Computed values

Q: What does r2SCAN+rVV10 on rescaled rev-vdW-DF2 geometries give for one Ir atom filling a single Ni vacancy 0.5 Å beneath the Ni/Si-terminated (111) facet of NiSi (axes b < a < c) (remark: the same calculation in rev-vdW-DF2 missed its lab check on pure metals)?
A: The substitution energy (Ir taken from solid Ir, Ni returned to ferromagnetic solid Ni) is -0.30 eV and the segregation energy (from the like site 4.0 Å deep, negative if this site is favored) is 0.13 eV.